First-principles data

We ran DFT (r2SCAN) on Tl2TeO6 [P-31m] and found that its heat of formation is -0.8 eV per atom.